We ran DFT-r2SCAN on C on B's site next to a vacancy of B in h-BN (space group P63/mmc) (at the measured lattice, charge 0, Cs symmetry) and found that its shortest C–N bond length at the defect is 1.302 Å and its total magnetic moment (spin contribution) is 2 Bohr magnetons.